monoclinic GaCuSeS (space group Cc); DFT (r2SCAN); rms displacement u<sub>rms</sub> of Cu along [100] at T = 298 K: 0.121 angstrom; rms vibrational amplitude of Cu in the b direction at 298 K: 0.121 angstrom; square root of the c-axis mean-square displacement (MSD) of Cu at 298 K: 0.122 angstrom; rms displacement u<sub>rms</sub> of Ga along [100] at T = 298 K: 0.095 angstrom; rms vibrational amplitude of Ga in the b direction at 298 K: 0.094 angstrom; square root of the c-axis mean-square displacement (MSD) of Ga at 298 K: 0.093 angstrom